DFT results

F₅LaNi (C2/c) by r2SCAN+U → splitting between the top valence band and the next same-spin band 0.00 eV
Mg2VPt9 (P4/mmm) by r²SCAN → number of electrons in occupied 3d states per V atom 3.8, centre of gravity of the occupied V 3d states with respect to the Fermi energy -2.49 eV, number of electrons in occupied 5d states per Pt atom 9.0, centre of gravity of the occupied Pt 5d states with respect to the Fermi energy -3.54 eV